First-principles data

S at the Σ27 (115)[1-10] symmetric tilt grain boundary in fcc Cu, 1.0 solute atoms per nm² | PBEsol (remark: the same calculation in r2SCAN missed its lab check; may depend on the cell's size) | ΔE_seg of the lowest-energy segregation site vs. the most stable bulk Cu site (negative = favourable) -0.33 eV
zinc-blende SiGe, H-vacancy pair (H_{i}–V_{Si}), an ordered alloy, charge 0, spin 1/2, about Cs symmetry, nucleus: Ge with 3 Si at 2.40 to 2.50 Å and 1 H at 2.75 Å, 3.71 Å from the atom with the most spin, mean of 2 alike | DD-PBE0 on HSE06 geometries (remark: rough, as it's sensitive to the k-mesh; the isotropic part lacks core polarization) | isotropic hyperfine coupling A_iso of the ⁷³Ge nucleus -22.2 MHz | anisotropic ⁷³Ge hyperfine coupling constant b (A∥ = a + 2b) -1.42 MHz
CuAu-I ordered InGaAs2, H-C pair (H_{i}–C_{As}), an ordered alloy, in its lowest form at each charge | r2SCAN (remark: not checked against measurements) | relaxation volume in charge state 0 -10.6 Å³ | biaxial strain coefficient of the formation energy, (001) plane, tensile strain positive, charge state q = 0 22 meV/% | formation energy change per unit tensile strain under uniaxial stress along [100] (tetragonal axes), lowest value over orientations, q = 0 -17 meV/% | formation energy change per unit tensile strain under uniaxial stress along [100] (tetragonal axes), highest value over orientations, q = 0 38 meV/%
amorphous indium gallium oxide with an atomic In:Ga ratio of 3:1, In atom (bonded to 5 O; to 6 O without the defect; 2.52 Å from the defect) at an O vacancy holding one H (charge +1; as H on metal; the missing O was bonded to 3 In and 1 Ga; nearest metals Ga at 1.7 Å, In at 2.2 Å, In at 2.5 Å, Ga at 3.3 Å and In at 3.4 Å) | r2SCAN (remark: not checked against measurements; a learned potential made the glass; without the cell's charged background, about 0.2 eV higher per unit of positive charge; with the core hole its sign may differ) | initial-state ΔBE(In 1s) vs. the In mean in the defect-free film 0.04 eV | In 1s BE shift (initial state only, same atom, defective minus pristine) 0.32 eV
ZnO (zinc oxide), H-vacancy pair (H_{i}–V_{Zn}), charge +1, spin 1, about Cs symmetry, nucleus: O with 3 Zn at 2.01 to 2.02 Å, with the most spin, mean of 2 alike | HSE06 | Fermi contact hyperfine coupling a_iso of ¹⁷O -25.9 MHz | b(¹⁷O) in A∥ = a + 2b -61.7 MHz | ¹⁷O quadrupolar coupling constant C_Q -13.2 MHz | η 0.00 | spin density integrated over the atom's Voronoi cell 0.842 electrons | s-orbital spin population in the atom's PAW sphere 0.013 electrons
the reaction Ru(Me-amd)2(CO)* → Ru(Me-amd)2* + CO* on Ru(0001), Me-amd: N,N'-dimethylacetamidinate | rev-vdW-DF2 (remark: an earlier saddle may be higher) | transition-state Ru–O bond length for the bond being broken 2.47 angstrom | magnitude of the imaginary frequency at the transition state in the rigid-slab approximation 130 1/cm | net Bader charge of the adsorbate at the transition state -0.67 e | change in forward activation energy on including zero-point energy -0.03 eV
polar orthorhombic (Pca21) Hf0.5Zr0.5O2 with Y on 6.25% of the cation sites and compensating vacancies on 1.56% of the O sites, (001) film at +2% biaxial strain, one quasi-random Hf15Zr15Y2O63 cell, uniform polarization reversal with oxygen crossing the cation planes, through Pbcm | r2SCAN+rVV10 | volume per cation at the transition state 33.73 Å³ | calculated electronic band gap (at the transition state) 3.58 eV
gaseous Sn(OH)(dmap), name: (1-dimethylamino-2-propoxo)(hydroxo)tin | ωB97M-V//ωB97X-D3(BJ) (remark: not checked against measurements; the ion is at best metastable) | anion vertical detachment energy (after anion rearrangement) 1.12 eV
H-terminated Si(001)-(2×1) apart from the reaction site, with one Sb atom in the nearest equivalent top-layer site not bonded to the reaction site, reaction Cl* + H* → HCl(g) (recombinative desorption) at neighbouring atoms of two dimers in one row (Si-Cl and Si-H), no H on Sb, 2.36 nm² cell | rev-vdW-DF2//r2SCAN+rVV10 (remark: r2SCAN+rVV10 missed its lab check on barriers) | activation energy 2.76 eV | barrier for the back reaction of the adsorbed products -0.17 eV | overall kinetic barrier for reaction and desorption (largest cumulative climb between any state and a later one) 3.10 eV
gas-phase dissociative electron attachment e⁻ + CoCl2(NHMe2) → CoCl(NHMe2)⁻ (as loosely held pieces) + Cl | B2GP-PLYP-D3(BJ)//ωB97X-D3(BJ) (remark: not checked against measurements) | 0 K thermochemical limit for the reaction 3.93 eV
Cl/Si(001)-(2×1) with rebonded SB-type steps, reaction SiH2(g) + Cl* → SiH2Cl* (insertion in a surface bond) at a surface Si atom that is rebonded to a step, 4.73 nm² cell | rev-vdW-DF2//r2SCAN+rVV10 (remark: not checked against measurements; a higher saddle may lie on the way; a structure isn't fully relaxed) | ΔE‡ measured from the infinitely separated reactants -0.61 eV
initially clean monoclinic HfO2(-111) with 10.7 HCl per nm² adsorbed, removal of one surface atom as H2O(g), 1.31 nm² cell | RPBE//r2SCAN+rVV10 (remark: not checked against measurements; a rebuilt layer, which a real surface needn't reach; an upper bound) | ΔE_removal at the most favorable site found, with any ligands drawn from the surface 0.55 eV
Li-Au-Bi compound Li2AuBi [F-43m], r2SCAN structure | r2SCAN + SOC (remark: the lattice has imaginary phonons at 295 K in one or more functionals) | ρ₀λ product (constant mean free path approximation) 67.2 ×10⁻¹⁶ Ω m²
P-doped silica glass (PSG, atomic P/Si = 1/8, Si32P4O74 supercell), reaction P-O + HF → P-F + H-O of one molecule with one P-O bond, lowest found in a search over such bonds | rev-vdW-DF2 on r2SCAN+rVV10 geometries (remark: the same calculation in r2SCAN+rVV10 missed its lab check on reaction energies; the glass is a bond-switching model) | reaction energy ΔE referenced to the isolated molecule and the bare glass, negative if favorable -0.51 eV
gas-phase electron-impact dissociative ionization CrOBr3 + e⁻ → Br⁺ + CrOBr2 + 2e⁻ | CCSD(T)//ωB97X-D3(BJ) (remark: not checked against measurements; some of this molecule's thresholds have a large triples correction; spin-contaminated) | 0 K thermochemical limit for the reaction 13.50 eV
a Zn vacancy near the interface of amorphous HfO2 on amorphous InGaZn4O7, 2.2 Å into the amorphous InGaZn4O7 from interface 1 | HISS (remark: one site in one model; a metastable level in HSE06; the defect moves or rebonds away from this site; includes a wider rearrangement of the stack; the same calculation in HSE06 missed its lab check) | Fermi level above the amorphous InGaZn4O7 VBM at which charge states +2 and +1 have equal formation energy 1.98 eV | Fermi level above the amorphous InGaZn4O7 VBM at which charge states +1 and 0 have equal formation energy 1.80 eV | Fermi level above the amorphous InGaZn4O7 VBM at which charge states 0 and -2 have equal formation energy 1.77 eV
gaseous bis(1-dimethylamino-2-methyl-2-propoxo)germanium (Ge(dmamp)2), O atom (bonded to C and Ge; O-C 1.41 Å, O-Ge 1.85 Å), isolated molecule | HSE06 ΔSCF on r2SCAN+rVV10 geometries | O 1s binding energy (referenced to the vacuum level, calibrated to one measured line) 535.52 eV | O 1s core-level shift with respect to O bound to 2 H atoms in gaseous H2O -4.38 eV
amorphous InGaZnO4 of low density (5.53 g/cm³), O atom (bonded to 2 In and 1 Ga at 1.89 to 2.20 Å), defect-free, quenched sample 1 | r2SCAN with semicore states (remark: such values missed their lab check; a learned potential made the glass) | ¹⁷O QCC (C_Q) 5.22 MHz
HfCl4 on AlN(0001) where each top Al atom carries either NH2 (three in four) or NH3 (one in four), coverage 1.00 per nm², intact | RPA@PBEsol//r2SCAN+rVV10 (remark: not checked against measurements; the slab has an unscreened polarization field) | adsorption energy, negative when adsorption is favourable -1.42 eV
electron-induced cleavage of a free Co(SiCl3)(CO)3 molecule into neutral Co(SiCl3)(CO)2, the CO⁺ fragment ion and 2 outgoing electrons | B2GP-PLYP-D3(BJ)//ωB97X-D3(BJ) (remark: not checked against measurements; the double hybrid and the other functionals disagree; a ground state's spin is unsure) | 0 K thermochemical limit for the reaction 16.95 eV
Ta3N5 (tantalum nitride) [Cmcm], interstitial Co atom (Co_{i}) | r2SCAN (remark: this charge state isn't settled) | shortest Co–N separation, defect charge +2 1.96 angstrom
c-CCHCHCHCHCH/Mo(110) | r2SCAN+rVV10//rev-vdW-DF2 (remark: the same calculation in rev-vdW-DF2 missed its lab check) | ΔE_form (ref. CH4(g) and H2(g)) 5.35 eV
a-SiO2 (4.1 OH/nm²), reaction O-[C4H12NSi]* + Hf(OiPr)4 → O-Hf(OiPr)3* + [C4H12NSi]OiPr (Hf(OiPr)4 = tetraisopropoxohafnium) at a full inhibitor layer of bis(dimethylamino)dimethylsilane (bound by SiMe2(NMe2)2 + H* → SiC4H12N* + C2H7N; 2.1 per nm²), 1.45 nm² cell, gas at 10 Pa | transition-state theory on optB88-vdW//r2SCAN+rVV10 (remark: not checked against measurements; an unconfirmed saddle; one patch of a glass that a learned potential made; the slab has a lower form; with estimated vibrations) | log10 of the net rate per site in s⁻¹ at 150 °C, for this reaction in the absence of competing ones -10.7 | log10 of the net rate per site in s⁻¹ at 250 °C, for this reaction in the absence of competing ones -9.6 | log10 of the net rate per site in s⁻¹ at 350 °C, for this reaction in the absence of competing ones -8.9
dissociation of rearranged CH2FO⁺ into HCOF⁺ and H in the gas phase, parent molecule: fluoromethoxy radical | ωB97M-V//ωB97X-D3(BJ) (remark: not checked against measurements) | 0 K dissociation energy 5.46 eV